Calculated properties

KSe (potassium selenide) [Immm] by LDA (remark: doubtful: it includes the strain energy of another functional's geometry) => heat of formation -0.89 eV/atom
Zr3HfCN3 [P3m1] by r²SCAN+SOC => heat of formation -1.63 eV/atom
MgHfN2 (magnesium hafnium nitride) [R-3m] by WC (remark: doubtful: it includes the strain energy of another functional's geometry) => heat of formation -1.55 eV/atom
Sn2ZrF8 [C2/m] by PET-MAD-S 1.6 (machine-learned potential) (remark: doubtful: it includes the strain energy of another functional's geometry) => heat of formation -3.14 eV/atom
SnGa4Ge3Se4 [Cm] by rVV10 => heat of formation -0.32 eV/atom
TlCu3O2 (thallium copper oxide) [P2] by optB88-vdW (remark: doubtful: it includes the strain energy of another functional's geometry) => heat of formation -0.58 eV/atom
KNaTeBr4Cl2 [C2] by rSCAN (remark: doubtful: it includes the strain energy of another functional's geometry) => heat of formation -1.24 eV/atom
HgMn5S2Te4 [P3m1] by PBEsol (remark: not the ground state) => heat of formation -0.03 eV/atom